At the HSE06 level, the Ti_Hf-Zr_Hf associate in ferroelectric orthorhombic HfO2 (charge -2, spin 1, about C1 symmetry, nucleus: Ti with 7 O at 2.15 to 2.40 Å, part of the defect and with the most spin) (remark: the electron may be partly the host's own) shows a site spin magnetisation (Voronoi-cell integration) of 1.656 electrons, a PAW-sphere s spin population of the atom of 0.008 electrons, a p-orbital spin population in the atom's PAW sphere of 0.010 electrons and a d contribution to the site's PAW-sphere spin magnetisation of 1.557 electrons.